Simulation summary

Ca diffusing by the vacancy mechanism in tetragonal copper dialuminide (I4/mcm, tetragonal) (substituting for Al, as a complex with a vacant Al site) was studied in r2SCAN, where its m_Ca at the TS equals 0 Bohr magnetons, its saddle-point relaxation volume equals 9.6 Å3, its d_min(Ca-Cu) at the TS equals 2.82 Å and its d_min(Ca-Al) at the TS equals 2.97 Å.